Computed values

HfCl4 adsorbed on a full inhibitor layer of 1-hexyne (bound by BuCCH + OH* → C6H9* + H2O; 5.0 per nm²), less one molecule per cell, on amorphous HfO2 surface bearing 6.7 OH groups per nm² (1.19 nm² supercell, gas pressure 10 Pa) was studied in transition-state theory on HSE06-D3(BJ)//r2SCAN+rVV10 (remark: not checked against measurements; it binds more strongly between the inhibitors; one patch of a glass that a learned potential made; rates may be too high at low temperature; with estimated vibrations), where its log₁₀ of the equilibrium fractional surface coverage of the undissociated molecule at 250 °C, reactions excluded equals -6.8. Within transition-state theory on ωB97M-V//r2SCAN+rVV10, MoO2Cl2 adsorbed on a full inhibitor layer of trimethoxy(phenyl)silane (bound by SiPh(OMe)3 + H* → SiC8H11O2* + CH4O; 1.8 per nm²) on amorphous Al2O3 surface bearing 7.2 OH groups per nm² (1.11 nm² supercell, gas pressure 10 Pa) (remark: not checked against measurements; one patch of a glass that a learned potential made; the slab has a lower form; with estimated vibrations) is found to have a log₁₀ of the equilibrium fractional surface coverage of the undissociated molecule at 400 °C, reactions excluded of -8.1. Within transition-state theory on r2SCAN+rVV10, bis(acetylacetonato)dicarbonylruthenium adsorbed on a full inhibitor layer of butanethiol (bound by BuSH → C4H9S* + ½ H2; 6.1 per nm²) on clean (111) surface of copper (1.48 nm² supercell, gas pressure 10 Pa) (remark: not checked against measurements; with estimated vibrations) is found to have a log₁₀ of the equilibrium fractional surface coverage of the undissociated molecule at 250 °C, reactions excluded of -11.9. Mo(CO)6 adsorbed on a full inhibitor layer of 3-hexyne (bound by hexyne → C6H9* + ½ H2; 3.3 per nm²) on clean (110) surface of molybdenum (1.54 nm² supercell, gas pressure 10 Pa) was studied in transition-state theory on r2SCAN+rVV10 (remark: not checked against measurements; with estimated vibrations), where its log₁₀ of the equilibrium fractional surface coverage of the undissociated molecule at 250 °C, reactions excluded equals -8.7. Bis(ethylcyclopentadienyl)ruthenium adsorbed on a full inhibitor layer of (dimethylamino)dimethyl(octyl)silane (bound by SiMe2(nOct)(NMe2) + H* → SiC10H23* + C2H7N; 2.8 per nm²), less one molecule per cell, on amorphous SiO2 with 4.1 OH per nm² (1.45 nm² cell, gas at 10 Pa) was studied in transition-state theory on r2SCAN+rVV10 (remark: not checked against measurements; a better pose may have been missed; one patch of a glass that a learned potential made; the reference layer relaxed to a lower form; the slab has a lower form; with estimated vibrations), where its log₁₀ of the equilibrium fractional surface coverage of the undissociated molecule at 250 °C, reactions excluded equals -7.1. Tricarbonyl(trimethylenemethane)ruthenium adsorbed on a full inhibitor layer of phenol (bound by phenol → C6H5O* + H*; 1.7 per nm²) on NH2/NH-terminated amorphous Si3N4 (4.3 NH2/nm², 4.3 NH/nm²) (1.16 nm² supercell, gas pressure 10 Pa) was studied in transition-state theory on r2SCAN+rVV10 (remark: not checked against measurements; one patch of a glass that a learned potential made; the slab has a lower form; with estimated vibrations), where its log₁₀ of the equilibrium fractional surface coverage of the undissociated molecule at 250 °C, reactions excluded equals -7.1. Bis(ethylcyclopentadienyl)ruthenium adsorbed on a full inhibitor layer of (dimethylamino)dimethyl(3,3,3-trifluoropropyl)silane (bound by SiMe2(C2H4CF3)(NMe2) → SiC7H15NF3* + ½ H2; 1.9 per nm²), less one molecule per cell, on clean (0001) surface of ruthenium (1.57 nm² supercell, gas pressure 10 Pa) was studied in transition-state theory on r2SCAN+rVV10 (remark: not checked against measurements; with estimated vibrations), where its log₁₀ of the equilibrium fractional surface coverage of the undissociated molecule at 250 °C, reactions excluded equals 0.0. Within transition-state theory on rev-vdW-DF2//r2SCAN+rVV10, tricarbonyl(trimethylenemethane)ruthenium adsorbed on a full inhibitor layer of 3-hexyne (bound by hexyne → C6H9* + ½ H2; 3.0 per nm²), less one molecule per cell, on clean (111) surface of platinum (1.67 nm² supercell, gas pressure 10 Pa) (remark: not checked against measurements; it binds more strongly between the inhibitors; rates may be too high at low temperature; with estimated vibrations) is found to have a log₁₀ of the equilibrium fractional surface coverage of the undissociated molecule at 250 °C, reactions excluded of -13.9. Within transition-state theory on optB88-vdW//r2SCAN+rVV10, triethylaluminium adsorbed on a full inhibitor layer of butanethiol (bound by BuSH → C4H9S* + ½ H2; 6.1 per nm²), less one molecule per cell, on clean (110) surface of tungsten (1.48 nm² supercell, gas pressure 10 Pa) (remark: not checked against measurements; its electronic state is in doubt; the reference layer relaxed to a lower form; with estimated vibrations) is found to have a log₁₀ of the equilibrium fractional surface coverage of the undissociated molecule at 250 °C, reactions excluded of -7.1. Within transition-state theory on rev-vdW-DF2//r2SCAN+rVV10, Mo(CO)6 adsorbed on a full inhibitor layer of benzaldehyde (bound by benzaldehyde → benzaldehyde*; 2.2 per nm²) on clean (100)-oriented TiN surface (1.78 nm² supercell, gas pressure 10 Pa) (remark: not checked against measurements; its electronic state is in doubt; with estimated vibrations) is found to have a log₁₀ of the equilibrium fractional surface coverage of the undissociated molecule at 250 °C, reactions excluded of -9.0. Tricarbonyl(trimethylenemethane)ruthenium adsorbed on bare NiAl(110) (0.92 nm² cell, gas at 10 Pa) was studied in transition-state theory on rev-vdW-DF2//r2SCAN+rVV10 (remark: not checked against measurements; the adsorbed molecule has a nearly broken bond), where its log₁₀ of the equilibrium fractional surface coverage of the undissociated molecule at 250 °C, reactions excluded equals -3.5. Within transition-state theory on r2SCAN+rVV10, tetrakis(dimethylamido)hafnium adsorbed on a full inhibitor layer of butanethiol (bound by BuSH + NH2* → C4H9S* + NH3; 3.4 per nm²) on Si(100)(2×1) saturated with one NH2/H pair per dimer (all NH2 on one side of the row) (1.18 nm² supercell, gas pressure 10 Pa) (remark: not checked against measurements; with estimated vibrations) is found to have a log₁₀ of the equilibrium fractional surface coverage of the undissociated molecule at 250 °C, reactions excluded of -9.7. Ethanol adsorbed on wz-CoO(0001) with 5.7 bridging OH nm⁻², as a model of the native oxide on cobalt (1.40 nm² supercell, gas pressure 10 Pa) was studied in transition-state theory on r2SCAN+rVV10 (remark: not checked against measurements; includes a rearrangement of the surface), where its log₁₀ of the equilibrium fractional surface coverage of the undissociated molecule at 250 °C, reactions excluded equals -1.6. Within transition-state theory on r2SCAN+rVV10, bis(ethylcyclopentadienyl)ruthenium adsorbed on a full inhibitor layer of butanethiol (bound by BuSH → C4H9S* + ½ H2; 7.0 per nm²) on clean (111) surface of rhodium (0.99 nm² supercell, gas pressure 10 Pa) (remark: not checked against measurements; r2SCAN+rVV10's magnetism here may be an artefact; with estimated vibrations) is found to have a log₁₀ of the equilibrium fractional surface coverage of the undissociated molecule at 250 °C, reactions excluded of -9.3. Within transition-state theory on ωB97M-V//r2SCAN+rVV10, SiCl4 adsorbed on hydrogen-passivated Si0.5Ge0.5(100)-(2×1) surface with a single H on every dimer atom (1.22 nm² supercell, gas pressure 10 Pa) (remark: not checked against measurements; one random arrangement of the alloy) is found to have a log₁₀ of the equilibrium fractional surface coverage of the undissociated molecule at 250 °C, reactions excluded of -8.3. Within transition-state theory on r2SCAN+rVV10, MoCl5 adsorbed on a full inhibitor layer of 3-hexyne (bound by hexyne → C6H9* + ½ H2; 3.2 per nm²) on bare cubic TaN(100), distorted (1.54 nm² supercell, gas pressure 10 Pa) (remark: not checked against measurements; each molecule is taken to wait as the bound ion; the adsorbed precursor is ionized, so this holds only at about one per cell; the ideal slab's distortion is peculiar to this cell; with estimated vibrations) is found to have a log₁₀ of the equilibrium fractional surface coverage of the undissociated molecule at 400 °C, reactions excluded of -0.5. H2 adsorbed on hydroxylated monoclinic ZrO2(-111), with 4.5 bridging OH per nm², carrying the product of Mo(PhEt)2 → Mo(PhEt)* + PhEt (1.33 nm² supercell, gas pressure 10 Pa) was studied in transition-state theory on rev-vdW-DF2//r2SCAN+rVV10 (remark: not checked against measurements; the precursor's own reaction is doubtful), where its log₁₀ of the equilibrium fractional surface coverage of the undissociated molecule at 250 °C, reactions excluded equals -7.6.